Computed values

r2SCAN+D3(BJ) run on H4MnO2Cl2 (No. 12) (remark: not the ground state) finished: mean separation ⟨d⟩ between oxygen and its 2 closest neighbors = 0.976 Å
r2SCAN run on Sr2Sc4SO7 (No. 12) finished: mean separation ⟨d⟩ between oxygen and its 2 closest neighbors = 2.123 Å, mean separation ⟨d⟩ between sulfur and its 2 closest neighbors = 2.552 Å